surface Mo vacancy on C11b MoSi₂(103) with Mo/Si termination, surface reconstruction not considered
functional: RPBE
remark: not checked against measurements; uses lower magnetic states in which it wasn't relaxed; this ideal face wouldn't be stable in equilibrium; may not be converged with the cell's size
effective formation energy E_f,eff at T = 300 °C, referenced to the stoichiometric bulk: -0.34 eV